Crystal & Method & Remark & Result \\
\hline
a-Si–Y–O–N (32.5 at.% Si, 3.2 at.% Y, 53.4 at.% O and 10.9 at.% N) & r2SCAN+rVV10 & a learned potential made the glass & mean Born charge of N -2.07 e; mean Born charge of O -1.75 e; mean Born charge of Si 3.22 e; mean Born charge of Y 3.35 e \\
amorphous Sb46Se54 & r2SCAN+rVV10 & a learned potential made the glass & mean Born charge of Sb 2.65 e; mean Born charge of Se -2.26 e \\
melt-quenched amorphous Sn$_{0.74}$In$_{0.19}$Si$_{0.07}$O$_{1.91}$ & r2SCAN+rVV10 & a learned potential made the glass & mean Born charge of In 3.39 e; mean Born charge of O -2.05 e; mean Born charge of Si 3.43 e; mean Born charge of Sn 4.10 e \\
amorphous Al57Ti29Hf14 oxide & r2SCAN+rVV10 & a learned potential made the glass & mean Born charge of Al 3.04 e; mean Born charge of Hf 4.92 e; mean Born charge of O -2.17 e; mean Born charge of Ti 4.52 e \\